First-principles data

When antimony sulfobromide [Pnma] is calculated with optB86b-vdW, the ΔEf is -0.49 eV per atom.
When sodium telluride [Fm3̄m] is calculated with r²SCAN+rVV10, the computed min. direct gap is 2.64 eV.
We ran r²SCAN+rVV10 on CuH₆O₆Si [P1] and found that its atomic volume is 6.9 Å3/atom.
When BaCdSe₂ [Pnma] is calculated with r²SCAN+rVV10, the magnetization M is 0.00 Bohr magnetons per atom.